DFT results

## Ir5Pt [P4/mmm]
r2SCAN results
net magnetic moment μ: 0.00 μB/atom

## layered perovskite K2SrTa2O7
HSE06 results
net magnetic moment μ: 0.00 μB/atom

## MoFe2B4 [Immm]
r2SCAN results
net magnetic moment μ: 0.00 μB/atom

## Al8Se [I4/mmm]
r2SCAN results
net magnetic moment μ: 0.00 μB/atom

## Hf2Sn [Pnma]
r²SCAN+rVV10 results
net magnetic moment μ: 0.00 μB/atom

## Sr7Mn7O20 [P2/m]
r²SCAN+U results
net magnetic moment μ: 0.00 μB/atom

## SrCaSi [P-62m]
r2SCAN results
net magnetic moment μ: 0.00 μB/atom

## Na2H4Te2O7 [P-1]
r²SCAN+rVV10 results
net magnetic moment μ: 0.00 μB/atom

## chalcopyrite copper thiogallate
r2SCAN results
net magnetic moment μ: 0.00 μB/atom

## Pb8Ti8O23 [Pmm2]
r2SCAN results
net magnetic moment μ: 0.00 μB/atom

## Dy2ZrS5 [Pnma]
HSE06 results
remark: 4f moments left out
net magnetic moment μ: 0.00 μB/atom

## CrMnSb2 [P-3m1]
r2SCAN results
net magnetic moment μ: 1.76 μB/atom

## Tb3Al [Pm-3m]
r2SCAN results
remark: 4f moments left out; the magnetic order is undecided
net magnetic moment μ: 0.18 μB/atom

## MgAl2Se2S2 [R-3m]
r²SCAN+rVV10 results
net magnetic moment μ: 0.00 μB/atom

## La3ScO6 [R-3]
HSE06 results
net magnetic moment μ: 0.00 μB/atom

## La2Mn2Co15 [R-3m]
r2SCAN results
net magnetic moment μ: 1.66 μB/atom

## Hf6PtAl2 [P-62m]
r2SCAN results
net magnetic moment μ: 0.00 μB/atom

## LiNb8O10 [I41/amd]
r2SCAN results
net magnetic moment μ: 0.00 μB/atom

## DyAuIn2 [Cmcm]
r2SCAN results
remark: 4f moments left out
net magnetic moment μ: 0.00 μB/atom

## ZrNb2Al4 [I4/mmm]
r2SCAN results
net magnetic moment μ: 0.00 μB/atom

## Li2WS4 [P-42m]
vdW-DF-cx results
net magnetic moment μ: 0.00 μB/atom

## NaAs [P21/c]
r²SCAN+rVV10 results
net magnetic moment μ: 0.00 μB/atom

## RhPd4 [I4/m]
r2SCAN results
net magnetic moment μ: 0.62 μB/atom

## La2CoGaO6 [R-3]
r²SCANh results
net magnetic moment μ: 0.00 μB/atom

## Th3Ni3Sn4 [I-43d]
r2SCAN results
net magnetic moment μ: 0.00 μB/atom

## Ti2ZnB2 [Cmmm]
r2SCAN results
net magnetic moment μ: 0.00 μB/atom

## K2PbBe2F8 [R-3m]
r²SCAN+rVV10 results
net magnetic moment μ: 0.00 μB/atom

## Sc3InO [Pm-3m]
r²SCAN+rVV10 results
net magnetic moment μ: 0.00 μB/atom

## molybdenum hemicarbide (Mo2C) [I4/mcm]
r2SCAN results
net magnetic moment μ: 0.00 μB/atom

## Zr2NiAs2 [P63/mmc]
r²SCAN+rVV10 results
net magnetic moment μ: 0.00 μB/atom

## CdGaSbTe [R3m]
HSE06 results
net magnetic moment μ: 0.00 μB/atom

## Y3S4 [Cmmm]
r2SCAN results
net magnetic moment μ: 0.00 μB/atom